Simulation summary

Task: estimate the SCAN+rVV10 result for Ruddlesden-Popper Sr2TiO4 (space group I4/mmm) (+1% biaxial strain in the (110) plane).
Answer: calculated smallest direct gap 2.625 eV

Q: What does DFT-PBEsol give for Mg3Hf3Ir3InGa2 (space group Imm2)?
A: The shear modulus (Hill average) is 53.14 GPa, the Young's modulus (Hill average) is 142.8 GPa, the highest zone-centre vibration of the computed cell is 327.3 cm⁻¹, the energy of mixing from MgHfIrIn and MgHfIrGa in the F-43m structure is 3.521 meV/atom, the Poisson's ratio (Hill average) is 0.343 and the longitudinal speed of sound in a polycrystal is 4.292 km/s.

Task: estimate the AM05 result for La2AgCu (space group Amm2).
Answer: density of states within about 0.2 eV of the Fermi level 0.939 states/eV per atom, mean Fermi velocity 2.577 10⁵ m/s, Drude plasma energy (mean over directions) 3.155 eV and resistivity times mean free path, ρλ (mean over directions) 18.92 10⁻¹⁶ Ω m²

Q: What does SCAN give for MgRuRhSi (space group F-43m)?
A: The formation energy is -0.7 eV/atom.

Task: estimate the DFT-PBEsol result for ZrIn2Ga (space group I4/mmm) (at 1.5 GPa).
Answer: volume 20 Å³/atom

Q: What does DFT-PBEsol give for Sr2HfAlO6 (space group Fm-3m)?
A: The Poisson's ratio (Hill average) is 0.267, the longitudinal speed of sound in a polycrystal is 6.648 km/s, the transverse speed of sound in a polycrystal is 3.748 km/s and the elastic Debye temperature is 538.4 K.

Task: estimate the r2SCAN-L result for Ti3Ga (space group Pm-3m) (remark: doubtful).
Answer: mean Fermi velocity 1.966 10⁵ m/s

Q: What does OFR2 give for Sc4As3Se (space group Cmmm) (on the lattice of Sc4Sb3Se)?
A: The calculated band gap is 0.0 eV.

Q: What does DFT-r2SCAN give for IrAsS (space group P213) (at the lattice parameters of IrSbS)?
A: The lowest optical phonon at the zone centre (negative if imaginary) is 108.7 cm⁻¹, the mean electronic relative permittivity is 15.34, the long-wavelength refractive index (mean over directions) is 3.917 and the birefringence (extraordinary less ordinary index) is 0.000.

Task: estimate the DFT-PBEsol result for WO3 (space group Pbcn) (remark: without LO-TO splitting).
Answer: highest zone-center phonon 1063 cm-1

Q: What does PET-OMAD-S (machine-learned potential) give for InGa2PAs2 (space group Cm)?
A: The formation energy is -0.3 eV/atom.

Q: What does DFT (LDA) give for NaTlFe2S4 (space group Cm) (remark: not the ground state; doubtful)?
A: The formation energy is -0.6 eV/atom.

Q: What does DFT-r2SCAN give for CdInSbSe (space group R3m)?
A: The lowest optical phonon at the zone centre (negative if imaginary) is 33.87 cm⁻¹.

Q: What does DFT-HSE06 give for Co7Al (space group Fm-3m)?
A: The lowest optical phonon at the zone centre (negative if imaginary) is 139.4 cm⁻¹.

Q: What does PET-OMAD-S (machine-learned potential) give for BaTeSe2 (space group P4mm)?
A: The bulk modulus is 37 GPa.

Q: What does PBEsol+SOC give for Pd3CuSn2 (space group P4/mmm)?
A: The density of states within about 0.2 eV of the Fermi level is 0.463 states/eV per atom.

Task: estimate the GW (G₀W₀@HSE06) result for Ba2AlTaO6 (space group Fm-3m).
Answer: calculated band gap 5.8 eV

Q: What does PBE0-1/3+SOC give for Hg3Se2Te (space group C2)?
A: The calculated band gap is 1.7 eV.

Task: estimate the DFT-r2SCAN result for ZrTiSi (space group I4/mmm).
Answer: resistivity times mean free path, ρλ (along c) 11.54 10⁻¹⁶ Ω m² and energy relative to the P-62m structure 38.35 meV/atom

Q: What does DFT-PBEsol give for Cs2Au2Te5Se (space group C2)?
A: The longitudinal speed of sound in a polycrystal is 2.023 km/s, the transverse speed of sound in a polycrystal is 1.045 km/s and the elastic Debye temperature is 106.1 K.

Q: What does DFT-PBEsol give for Ga2Al2AsSb3 (space group R3m) (remark: without LO-TO splitting)?
A: The highest zone-center phonon is 351 cm-1.

Q: What does DFT-r2SCAN give for CaPtZn2 (space group P4/mmm)?
A: The lowest optical phonon at the zone centre (negative if imaginary) is -46.76 cm⁻¹.

Task: estimate the DFT-PBEsol result for SrRuP (space group P4/nmm).
Answer: volume 23 Å³/atom

Task: estimate the PET-MAD-S 1.6 (machine-learned potential) result for Rb2SiF2Cl4 (space group C2/m).
Answer: volume 25 Å³/atom

Q: What does HISS give for Li3BrICl (space group Cc)?
A: The calculated band gap is 5.9 eV.

Q: What does GFN1-xTB (tight binding) give for spinel ZnGa2O4 (ε_[111] = -0.5%, uniaxial)?
A: The volume is 12 Å³/atom.

Task: estimate the PBE0 result for CsNaMg2As2 (space group P4mm).
Answer: bulk modulus 21 GPa

Task: estimate the GFN1-xTB (tight binding) result for CSi3 (space group C2/m).
Answer: density of states within about 0.2 eV of the Fermi level 0.069 states/eV per atom

Q: What does BLYP+D3 give for alpha-O (at 4.5 GPa)?
A: The largest spin moment on one atom is 1.000 μB.

Q: What does DFT-PBEsol give for Mo2TaNbC4 (space group Pmmm) (remark: without LO-TO splitting)?
A: The highest zone-center phonon is 697 cm-1.

Task: estimate the r2SCAN+rVV10 result for InGa3P2As2 (space group R3m).
Answer: calculated band gap 0.6 eV

Q: What does DFT-r2SCAN give for NbV3Ni8 (space group Immm) ((001)-plane biaxial strain: +1%, cell clamped out of plane)?
A: The lowest optical phonon at the zone centre (negative if imaginary) is -68.88 cm⁻¹.